Calculations on the reaction Hf(NEtMe)4 → Hf(NEtMe)3* + NEtMe* (Hf(NEtMe)4 = tetrakis(ethylmethylamido)hafnium) on amorphous HfO2 with 6.7×10¹⁴ OH/cm² (1.19 nm² surface unit cell, gas-phase pressure of 10 Pa) with transition-state theory on optB88-vdW//r2SCAN+rVV10 (remark: r2SCAN+rVV10 missed its lab check on sticking probabilities; crowded by its periodic images; includes a rearrangement of the surface; one patch of a glass that a learned potential made; with estimated vibrations) yield a log10[k(250 °C)/s⁻¹] for the adsorbed precursor state reacting of -0.5.
With r2SCAN+rVV10, we obtain for the reaction Ta(NtBu)(NMe2)3 → Ta(NtBu)(NMe2)2* + NMe2* (Ta(NtBu)(NMe2)3 = (tert-butylimido)tris(dimethylamido)tantalum) at a full inhibitor layer of butanethiol (bound by BuSH → C4H9S* + ½ H2; 5.7 per nm²), less one molecule per cell, on clean (0001) facet of Ru (1.57 nm² of surface per supercell) (remark: not checked against measurements; a structure isn't fully relaxed; from a constrained structure, not a true saddle) a ΔE‡ relative to the separated reactants of 4.88 eV, a surface reaction barrier starting from the adsorbed state of 5.66 eV and a TS energy on the inhibited surface relative to that on the uninhibited surface, each at its best site of 8.52 eV.
With rev-vdW-DF2//r2SCAN+rVV10, we obtain for the reaction GaMe3 → C3H8Ga* + H* (by C-H scission, on the surface's metal atoms; GaMe3 = trimethylgallium) at a full inhibitor layer of aniline (bound by aniline → C6H6N* + ½ H2; 4.5 per nm²) on clean TiN(100) surface (1.78 nm² of surface per supercell) (remark: not checked against measurements; other bonds change too) a final-state energy with products adsorbed, relative to reactants at infinite separation of 1.61 eV.
Calculations on the reaction O-H* + Ru(EtCp)2 → O-Ru(EtCp)* + EtCpH (Ru(EtCp)2 = bis(ethylcyclopentadienyl)ruthenium) at a full inhibitor layer of (tert-butyl)(dimethylamino)dimethylsilane (bound by SiMe2(tBu)(NMe2) + H* → SiC6H15* + C2H7N; 2.1 per nm²) on amorphous SiO2 with 4.1×10¹⁴ OH/cm² (1.45 nm² of surface per supercell) with ωB97M-V//r2SCAN+rVV10 (remark: not checked against measurements; an unconfirmed saddle; one patch of a glass that a learned potential made; the slab has a lower form) yield a ΔE‡ relative to the separated reactants of 1.54 eV and a surface reaction barrier starting from the adsorbed state of 2.49 eV.
With optB88-vdW//r2SCAN+rVV10, we obtain for the reaction AlEt3 → AlEt2* + Et* (AlEt3 = triethylaluminium) at a full inhibitor layer of aniline (bound by aniline → C6H6N* + ½ H2; 2.7 per nm²) on bare W(110) (1.48 nm² cell) (remark: not checked against measurements) a final-state energy with products adsorbed, relative to reactants at infinite separation of 0.72 eV.